compound & symmetry & theory & E_form [eV per atom] \\
\hline
La6AuIn & I4/mmm & r²SCAN & -0.34 \\